Computed values

formula & symmetry & method & mean distance d$_{avg}$ of the 4 nearest atoms from the Tl site [Å] \\
\hline
Li2Tl2SiS6 & Cc & hybrid DFT (HSE06) & 2.548 \\
monoclinic Sr$_2$CaTl$_2$As$_4$ & C2/m & DFT (r2SCAN) & 2.815 \\
monoclinic Ba$_3$Tl$_2$P$_4$ & C2/c & DFT (r2SCAN) & 2.672 \\